DFT results

r2SCAN gives an O atom (bonded to 1 In, 1 Ga and 2 Zn; 3.17 Å from the defect) at interstitial H (charge -1; as a hydroxyl; nearest metals In at 2.5 Å, Zn at 2.6 Å, In at 2.6 Å, Ga at 2.8 Å and Zn at 2.8 Å) in amorphous InGaZnO4 generated with a cooling rate of 3 K/ps (remark: such values missed their lab check; a learned potential made the glass; it may ionize in a larger cell; metals trap two of the electrons, and in HSE06 such forms are almost never as stable as charge +1) a quadrupole coupling C_Q of ¹⁷O of 2.43 MHz and a field-gradient asymmetry η of 0.34. r2SCAN gives an O atom (bonded to 1 In, 1 Ga and 2 Zn; 2.61 Å from the defect) at an O vacancy holding one H (charge +1; as H on metal; the missing O was bonded to 2 In and 2 Ga; nearest metals Ga at 1.8 Å, Ga at 2.1 Å, In at 2.5 Å, In at 2.5 Å and Zn at 3.2 Å) in amorphous In-Ga-Zn-O (In:Ga:Zn = 4:2:3) (remark: such values missed their lab check; a learned potential made the glass) a quadrupole coupling C_Q of ¹⁷O of 4.06 MHz and a field-gradient asymmetry η of 0.26. HSE06 on r2SCAN geometries predicts that an O atom (bonded to 2 Ga and 1 Zn; 3.09 Å from the defect) at an O vacancy (charge 0; the missing O was bonded to 3 Ga; nearest metals Ga at 1.4 Å, Ga at 1.6 Å, Ga at 3.3 Å, Zn at 3.3 Å and Zn at 3.3 Å) in amorphous In-Ga-Zn-O (In:Ga:Zn = 1:3:2) (remark: such values missed their lab check; a learned potential made the glass) has a quadrupole coupling C_Q of ¹⁷O of 4.67 MHz. HSE06 on r2SCAN geometries gives an O atom (neighbours Ga at 1.83 Å (which has 4 O), Ga at 1.92 Å (6 O), Ga at 1.97 Å (5 O); 2.5 Å from the defect) at interstitial H (charge -1; as H on metal; nearest metals Ga at 1.6 Å, Ga at 2.0 Å, Ga at 2.7 Å, Ga at 2.8 Å and Ga at 3.2 Å) in amorphous Ga2O3 (remark: such values missed their lab check; a learned potential made the glass; usually not the lowest form at this charge; the sign means little, as η is near 1) a quadrupole coupling C_Q of ¹⁷O of 2.45 MHz and a field-gradient asymmetry η of 0.98. LAK on r2SCAN geometries gives an O atom (bonded to 3 In; to 4 In without the defect; 2.91 Å from the defect) at an O vacancy (charge +2; the missing O was bonded to 2 In and 1 Ga; nearest metals In at 2.3 Å, Ga at 2.4 Å, In at 2.4 Å, In at 2.7 Å and Ga at 3.5 Å) in amorphous In-Ga-Zn oxide (In:Ga:Zn = 2:1:1) (remark: such values missed their lab check; a learned potential made the glass; includes a lasting rearrangement of the glass) a quadrupole coupling C_Q of ¹⁷O of 3.89 MHz. HSE06 on r2SCAN geometries gives an O atom (bonded to 4 In; 3.70 Å from the defect) at interstitial H (charge +1; as a hydroxyl; nearest metals Zn at 2.4 Å, In at 2.6 Å, Ga at 2.6 Å, In at 2.8 Å and In at 3.1 Å) in amorphous In-Ga-Zn-O (In:Ga:Zn = 5:1:3) (remark: such values missed their lab check; a learned potential made the glass) a quadrupole coupling C_Q of ¹⁷O of -0.54 MHz. HSE06 on r2SCAN geometries predicts that an O atom (bonded to 1 In and 2 Zn; to 1 In and 3 Zn without the defect; 2.97 Å from the defect) at an O vacancy (charge 0; the missing O was bonded to 3 In and 1 Zn; nearest metals In at 2.0 Å, In at 2.4 Å, Zn at 2.6 Å, In at 2.8 Å and Zn at 3.4 Å) in a-InZnO (In:Zn = 1:1) (remark: such values missed their lab check; a learned potential made the glass) has a quadrupole coupling C_Q of ¹⁷O of 4.36 MHz. HSE06 on r2SCAN geometries predicts that an O atom (bonded to 3 In; to 4 In without the defect; 1.86 Å from the defect) at an O vacancy (charge +2; the missing O was bonded to 4 In; nearest metals In at 2.1 Å, In at 2.2 Å, In at 2.3 Å, In at 2.7 Å and In at 3.5 Å) in In2O3 in the amorphous phase (remark: such values missed their lab check; a learned potential made the glass; the structure isn't a minimum in HSE06; includes a lasting rearrangement of the glass) has a quadrupole coupling C_Q of ¹⁷O of 6.72 MHz.